Ca₅SbSi₂ (space group I4/mcm); r2SCAN; modulus of elasticity in shear 34.1 GPa; elastic modulus 81.3 GPa; lateral contraction ratio ν 0.19; theoretical density 2.82 g/cm³; bulk modulus 43.3 GPa; elastic anisotropy index Aᵁ 0.18
C₆H₁₁Cl₃O₂ (space group P2₁); r2SCAN+SOC; valence-band spin splitting Δv 1 meV; SOC-induced conduction-band spin splitting 2 meV
Sr2LaInSe4 (space group P2/m); r2SCAN+rVV10; effective mass of electrons in the [101] direction 0.37 m0; conduction-band effective mass along b 0.37 m0; electron m* at 2° relative to [10−1] 4.0 m0
O₆PuRb₂Sc (space group Fm-3m); r2SCAN; E above hull 30 meV atom⁻¹; crystal binding energy relative to isolated atoms 5.24 eV per atom; theoretical density 6.39 g/cm³; DFT+SOC formation energy -2.721 eV per atom
In₄Pt₄Sc₃ (space group Immm); r2SCAN; mean Sc Bader volume 11.3 Å3; mean Pt Bader volume 25.9 Å3; mean In Bader volume 19.9 Å3
AlSr₂Te₄ (space group P2₁/m); r2SCAN+rVV10; bare plasma frequency ωpl 3.23 eV; Fermi-surface rms average of vF 14.6 ×10⁵ m/s; ρλ 68.3 ×10⁻¹⁶ Ω m²; minimum plasma frequency 0.06 eV; plasma frequency along the direction where it is highest 5.59 eV; ρλ along the most favorable axis 22.8 ×10⁻¹⁶ Ω m²
Ac₂FeNpO₈ (space group P-1); r2SCAN+U; nearest-neighbour Fe–O distance 1.81 Å; nearest-neighbour Np–O distance 1.88 Å; nearest-neighbour Ac–O distance 2.44 Å
CsMoNaS₄ (space group P2₁/m); r2SCAN+rVV10; electron effective mass 1.40 m0
AlAuCuZr (space group P-6m2); r2SCAN; ratio of absorption cross-section to particle volume for a small sphere suspended in water at wavelengths of 400 to 700 nm 12 μm²/μm³; ratio of absorption cross-section to particle volume for a small sphere suspended in water at wavelengths of 700 to 1350 nm 4.7 μm²/μm³
Pb5(PO4)3F (space group P63/m); r2SCAN shifted to the HSE06 gap; refractive index for 589 nm light polarised normal to the c axis 1.99; c-axis refractive index at 589 nm 1.98
C₂Hf₃Sn₂Ti (space group P3m1); r2SCAN; density of states at the Fermi level with spin-orbit coupling 0.41 per eV per atom
Cl₈Mo₂O (space group C2/m); HSE06; computed bandgap energy 0.90 eV
CdCl₅RbSn (space group C2/c); r2SCAN+rVV10; Vzz at the Sn nucleus -8.76 ×10²¹ V/m²; electric field gradient asymmetry η at the tin nucleus 0.06
In₃O₁₂Sb₅ (space group I-43m), 121Sb Mössbauer parameters; r2SCAN; average isomer shift relative to InSb -2.72 mm/s
Cs2TlZn2F7 (space group I4/mmm); r2SCAN; basal-plane hole effective mass 1.6 m0
Ba₃EuIr₂O₉ (space group C2/c); r2SCAN; mean Ba Bader volume 23.1 Å3; mean Eu Bader volume 14.2 Å3; mean Ir Bader volume 11.2 Å3; mean O Bader volume 13.0 Å3